Formula & Case & Theory & Remark & Signed vertical distance of Zn above the clean slab's top atoms [angstrom] & Shift of Zn from its lattice site [angstrom] & Nearest Zn–Si separation [angstrom] & Bader charge on Zn [e] & Maximum host-atom displacement [angstrom] \\
\hline
single Zn-for-Mo substitution 1.1 Å under the terminating Si plane of tetragonal MoSi₂(112) & Zn shifts off the site during geometry optimization & rev-vdW-DF2 & metastable, as a structure with a displaced host atom lies lower & 0.44 & 1.61 & 2.44 & 0.21 & 0.84 \\